First-principles data

SnVSe4, freestanding sheet, biaxially strained in plane by -0.75%; DFT (PBE); magnetic moment per atom: 0.15 μ_B/atom
CdMnTe2 in P4/mmm; DFT (LDA) (remark: not the ground state); magnetic moment per atom: 1.16 μ_B/atom
SrMnBi2 in P4/nmm; hybrid DFT (HSE06); magnetic moment per atom: 0.00 μ_B/atom
FeSb2F12 in No. 122; PBE+U; magnetic moment per atom: 0.27 μ_B/atom
VTaSe5 in No. 107, at a pressure of 3 GPa; DFT (PBE); magnetic moment per atom: 0.00 μ_B/atom
VNb in No. 221, at the lattice parameters of NbW; DFT (PBE) (remark: doubtful); magnetic moment per atom: 0.35 μ_B/atom
CoCdK2P2 in No. 64; DFT (PBE); magnetic moment per atom: 0.00 μ_B/atom
B2 MnNi; rSCAN; magnetic moment per atom: 2.34 μ_B/atom
VScTe4 in No. 187; DFT (LDA); magnetic moment per atom: 0.15 μ_B/atom
HgMnSe2 in No. 8, +3% strain along [001], no Poisson relaxation; DFT (PBE); magnetic moment per atom: 0.00 μ_B/atom
Heusler FeCo2In in Fm-3m, +3% biaxial strain in the (001) plane, other dimensions held; DFT (PBEsol); magnetic moment per atom: 1.29 μ_B/atom
rock-salt ferrous oxide, uniaxially strained by +4.5% along [111]; DFT (LDA); magnetic moment per atom: 1.95 μ_B/atom